{"compound": "Hf2Ge", "space_group": "P-62m", "system": "Zr incorporated on the Hf sublattice (Zr(Hf)) (11-fold site), 1 of 18 replaced", "method": "DFT (r2SCAN)", "density of states within about 0.4 eV of the Fermi level [states/eV per atom]": 0.462}
{"compound": "Ag8P", "space_group": "I4/mmm", "method": "MS1", "density of states within about 0.4 eV of the Fermi level [states/eV per atom]": 0.290}
{"compound": "Nb2AuC", "space_group": "R-3m", "system": "neutral Nb interstitial, 28-atom cell", "method": "SCAN+rVV10", "density of states within about 0.4 eV of the Fermi level [states/eV per atom]": 0.470}
{"compound": "Mg3ZrPt2", "space_group": "Pmc2_1", "method": "optB88-vdW", "density of states within about 0.4 eV of the Fermi level [states/eV per atom]": 0.511}